First-principles data

Within DFT-r2SCAN, Ca2AlSi2 (space group Immm) is found to have a CIELAB lightness of 75, an a* value of 0.00, a b* (CIELAB color) of 1 and a C* of 1.
Within DFT-r2SCAN, cubic InMgScY (space group F-43m) is found to have a mean atomic volume of 24.5 Å^3/atom.
Pd9Au2Bi4 (space group P-3m1) was studied in DFT-r2SCAN, where its ΔH_f equals -0.18 eV/atom.
hexagonal BiK2Rb (space group P-6m2) was studied in r2SCAN+rVV10, where its electric field gradient V_zz at Rb equals -2.03 ×10²¹ V/m², its asymmetry parameter of the electric field gradient at Rb equals 0.00, its absolute value of the nuclear quadrupole coupling constant of rubidium equals 6.54 MHz and its maximum rubidium nuclear quadrupole resonance (NQR) frequency equals 3.27 MHz.
triclinic Na4O4Sn (space group P-1) was studied in DFT-r2SCAN, where its tin 5s occupation number per atom equals 0.9, its occupied Sn 5s band centre relative to the VBM equals -6.92 eV, its tin 5p occupation number per atom equals 1.1, its occupied Sn 5p band centre relative to the VBM equals -2.20 eV, its oxygen 2p occupation number per atom equals 5.2 and its occupied O 2p band centre relative to the VBM equals -0.90 eV.
trigonal C2Na2Pt (space group P-3m1) was studied in DFT-r2SCAN, where its band-gap shift per unit pressure equals -0.8 meV/GPa, its calculated ∂E_g/∂(ln V) equals 0.03 eV, its calculated logarithmic volume derivative of the minimum direct bandgap equals -0.15 eV and its hydrostatic bulk modulus equals 35.6 GPa.
Sc5CoNi4 (space group P4/mmm) was studied in DFT-r2SCAN, where its slope of ln(magnetic moment) vs. ln(volume) equals 2.96 and its hydrostatic bulk modulus equals 111 GPa.
cubic InNi6Sc12 (space group Im-3) was studied in DFT-r2SCAN, where its net spin moment equals 0.12 Bohr magnetons per atom.
Within r2SCAN+U+rVV10, NaCaFe2Cl8 (space group P-1) is found to have a density-of-states mass of conduction electrons of 8.0 m₀, an effective density of states in the conduction band at 300 K of 5.6e+20 cm⁻³, a gap to the next-higher conduction band in the same spin channel of 1.63 eV, an effective mass of holes of 31 m₀, a hole DOS effective mass of 12 m₀ and an effective density of states at the valence band edge at 300 K of 1e+21 cm⁻³.
Ba2AuZn (space group R3m) was studied in r2SCAN+rVV10, where its second-order elastic constant C11 equals 37.8 GPa, its second-order elastic constant C12 equals 25.6 GPa, its second-order elastic constant C13 equals 8.4 GPa, its second-order elastic constant C33 equals 18.7 GPa, its second-order elastic constant C44 equals 3.9 GPa and its second-order elastic constant C14 equals 1.8 GPa.
Within DFT-r2SCAN, NaClO4·H2O (space group C2/c) is found to have a H–O nearest-neighbor distance of 0.97 Å, a Cl–O nearest-neighbor distance of 1.44 Å and a Na–O nearest-neighbor distance of 2.35 Å.
Within DFT-r2SCAN, hexagonal CaRh3SiZn (space group P-6m2) is found to have a ρλ along the worst axis of 26.9 ×10⁻¹⁶ Ω m².
LiDyZrS4 (space group Imma) was studied in DFT-r2SCAN, where its mean Bader effective charge Q_B of Li equals 0.90 e, its mean Bader effective charge Q_B of Dy equals 1.96 e, its mean Bader effective charge Q_B of Zr equals 2.24 e and its mean Bader effective charge Q_B of S equals -1.28 e.
orthorhombic CaLa3O4Se3 (space group Amm2) was studied in DFT-r2SCAN, where its electric field gradient V_zz at Ca equals 3.26 ×10²¹ V/m², its asymmetry parameter of the electric field gradient at Ca equals 0.71, its absolute value of the nuclear quadrupole coupling constant of calcium equals 3.22 MHz and its maximum calcium nuclear quadrupole resonance (NQR) frequency equals 0.653 MHz.
monoclinic ordered SiTe1.5S0.5 (space group Cm) was studied in r2SCAN+rVV10, where its ΔH_f equals -0.20 eV/atom.
Within DFT-r2SCAN, tetragonal AlMn5Nb4 (space group P4/mmm) is found to have an imaginary part of the dielectric constant due to interband transitions at 0.5 eV of 61, an imaginary part of the dielectric constant due to interband transitions at 0.75 eV of 47, an imaginary part of the dielectric constant due to interband transitions at 1 eV of 42, an imaginary part of the dielectric constant due to interband transitions at 1.25 eV of 36, an imaginary part of the dielectric constant due to interband transitions at 1.5 eV of 35 and an imaginary part of the dielectric constant due to interband transitions at 2 eV of 32.